Within r2SCAN+D4, the (010) surface plane of rhombohedral Mg2Zn3Te5 [R3m] (4.4 Å thick film) is found to have a surface energy γ of 0.3 J/m².